[r2SCAN+rVV10] CsLuO2 in P2_1/m, monoclinic: net moment = 0.00 μB/atom
[VASP (HSE06, coarse mesh)] −2%-strained GaIn3Sb4: log10 of the direct electron Auger coefficient Cn = -26.71 cm⁶/s, log10 of the direct hole Auger coefficient Cp = -26.19 cm⁶/s, height of the lowest X or L valley = 0.174 eV
[our DFT code (PBEsol)] (001) face of silicon with 3 added Ge and 1 added Si (structure no. 963231): energy from the start = -1.46 eV
[r2SCAN meta-GGA] CoGaGe in P4/nmm, tetragonal: volume = 14.2 Å³/atom
[r2SCAN+rVV10] Cs2Pd3PtSb4 in P2, (001) surface, another cut: surface energy = 0.51 J/m2
[r2SCAN meta-GGA] Na2MgBeH6 in Fm-3m: computed band gap = 2.36 eV
[our DFT code (r2SCAN)] N-doped Cu2O (10^15 cm⁻³) grown at 600 °C with an anion share of 0 (remark: in holes, at the solubility limit): log10 of the doping limit per cm³ = 19.14
[r2SCAN+rVV10] B2Ir3Y in P6/mmm, hexagonal: energy of formation = -0.74 eV/atom
[GGA-PBE] ClO6Pa3 in R-3m, rhombohedral: largest atomic moment = 0.59 μB, magnetisation = 0.15 T, size of the spin polarisation at Fermi level = 80 %, lead of parallel spins over the best other order = 0.0 meV per magnetic atom
[r2SCAN meta-GGA] Cs2Pt3Tl5 in P6/mmm, hexagonal: energy of formation = -0.24 eV/atom
[r2SCAN+rVV10] Pb(OH)Cl in C2/m, (10-1) surface: surface energy = 0.35 J/m2
[r2SCAN meta-GGA] Al5Ga2V3Zn2 in P4/mmm, tetragonal: net moment = 0.00 μB/atom